DFT results

trigonal CN3Zr4 [P-3m1, No. 164] | DFT-LDA (remark: doubtful: it includes the strain energy of another functional's geometry) | E_f -1.79 eV atom⁻¹
triclinic ordered Hf0.75Ti0.25Se2 [P1, No. 1] | SevenNet-0+D3(BJ) (machine-learned potential) | E_f -1.19 eV atom⁻¹